Calculated properties

When a Hg substitutional on Mg in MgO in Fm-3m (charge +1, spin 1/2, about D4h symmetry) is calculated with r²SCAN on HSE06 geometries, the net spin magnetization summed over all Hg sites is 0.23 electrons, the net spin magnetization summed over all Mg sites is 0.00 electrons and the net spin magnetization summed over all O sites is 0.77 electrons.